First-principles data

- Y2Si2O7 (amorphous), one H2 molecule, static geometry at the minimum-energy site of one simulation cell, centre 2.52 Å from the closest atom of the guest-free glass, closest contact H···O = 2.38 Å: r²SCAN+rVV10 (remark: a learned potential made the glass) harmonic wavenumber of the guest with the glass held still (highest mode) 4280 cm-1, harmonic wavenumber of the guest with the glass held still (2nd highest mode) 720 cm-1, harmonic wavenumber of the guest with the glass held still (3rd highest mode) 560 cm-1, harmonic wavenumber of the guest with the glass held still (4th highest mode) 390 cm-1, harmonic wavenumber of the guest with the glass held still (5th highest mode) 330 cm-1, harmonic wavenumber of the guest with the glass held still (6th highest mode) 210 cm-1
- a-InGaO (In:Ga = 3:1), O atom (bonded to 4 In at 2.18 to 2.26 Å), quenched, defect-free, sample ID 5: LAK on r²SCAN geometries (remark: such values missed their lab check; a learned potential made the glass) quadrupole coupling C_Q of ¹⁷O -2.55 MHz
- wurtzite GaN [P63mc], Fe–Ca complex (Fe(Ga)–Ca(Ga)), charge 0, spin 2, about Cs symmetry, nucleus: Ca with 4 N at 2.21 to 2.28 Å, part of the defect, 3.15 Å from the atom with the most spin: HSE06 quadrupole coupling eQVzz/h of ⁴³Ca -1.92 MHz, field-gradient asymmetry η 0.16, net spin on the atom (in its Voronoi cell) -0.005 electrons, net s spin on the atom (in its PAW sphere) 0.001 electrons, net p spin on the atom (in its PAW sphere) -0.003 electrons, net d spin on the atom (in its PAW sphere) -0.003 electrons
- Mg_Si defect 0.5 Å beneath the Si/Ti-terminated (131) surface of C54 TiSi2, a < b < c setting: BEEF-vdW on rescaled rev-vdW-DF2 geometries (remark: the same calculation in rev-vdW-DF2 missed its lab check on pure metals) substitution energy (Mg taken from solid Mg, Si returned to solid Si) 0.48 eV, segregation energy (from the like site 4.6 Å deep, negative if this site is favored) -1.11 eV